Computed values

compound & system & method & remark & harmonic wavenumber [cm-1] & harmonic wavenumber with D in place of H [cm-1] \\
\hline
alpha-cristobalite SiO$_{2}$ (101) surface carrying 4.9 × 10¹⁴ single silanols/cm² & band of the Hf-N stretch of N bonded to two C and Hf (mixed with the rock of CH3 bonded to C; the highest in wavenumber of 3 such; one mode per cell) at the reacting site after the step O-H* + Hf(NEtMe)4 → O-Hf(NEtMe)3* + HNEtMe, lateral cell size 1.6 nm² & r2SCAN+rVV10 & such values missed their lab check in r2SCAN+rVV10; the product may have lower forms & 570 & 495 \\